Computed values

formula  space group  system  functional  remark  effective mass of electrons [m₀]
NaCsGeF6  F-43m  -  PBE  -  0.67
ZrGeSi2O8  P2/m  -  PBE  -  0.68
ordered Hf0.5Ti0.5SiO4  I-4m2  biaxial ε∥ = +2.4%, (001) plane  PBE  doubtful: the k-points may have missed a band edge, or a crossing of bands  4.03
InGa3Al2As6  P3m1  biaxial ε∥ = +0.5%, (11-20) plane  r2SCAN+rVV10  -  0.08